DFT results

- zincblende carborundum, Ru_{Si}, 3C polytype, charge +1, spin 1/2, about D2d symmetry, nucleus: Si with 4 C at 1.88 to 1.92 Å, 3.11 Å from the atom with the most spin, mean of 4 alike: PBEsol on HSE06 geometries (remark: the isotropic part lacks core polarization) isotropic hyperfine constant a(²⁹Si) -32.6 MHz, A_dip(²⁹Si) (A∥ = A_iso + 2A_dip) -4.31 MHz
- diamond cubic Si (space group Fd-3m), Sb on Si's site next to Te on Si's site, charge 0, spin 1/2, about C3v symmetry, nucleus: Si with 4 Si at 2.35 to 2.36 Å, 3.87 Å from the atom with the most spin, mean of 3 alike: HSE06 hybrid DFT (remark: the cell is far too small for this state; the isotropic part lacks core polarization) isotropic hyperfine constant a(²⁹Si) -8.89 MHz, A_dip(²⁹Si) (A∥ = A_iso + 2A_dip) -0.82 MHz
- beta-trisilicon tetranitride (space group P6_3/m), Tc_{Si}, charge 0, spin 1/2, about Cs symmetry, nucleus: Si with 4 N at 1.72 to 1.73 Å, 5.32 Å from the atom with the most spin, mean of 2 alike: DD-PBE0 on HSE06 geometries (remark: the isotropic part lacks core polarization) isotropic hyperfine constant a(²⁹Si) -2.33 MHz, A_dip(²⁹Si) (A∥ = A_iso + 2A_dip) -0.28 MHz